Crystal & System & Method & Remark & Longitudinal surface stress along the 6.08 Å edge of the surface cell (negative if compressive) [N/m] & Surface stress σ$_{s}$ perpendicular to the 6.08 Å cell vector (negative if compressive) [N/m] & Unsigned shear surface stress along the cell's 6.08 Å side [N/m] \\
\hline
unsupported (001) thin film of β-phase (C2/m) Ga$_{2}$O$_{3}$ with a thickness of 6 cation layers & indices based on a 12.2 × 3.0 × 5.8 Å unit cell, 2×1 supercell, coverage of 2 NH$_{3}$ per 37 Å² on each side & r2SCAN+rVV10 & not checked against measurements & -1.13 & -1.17 & 0.83 \\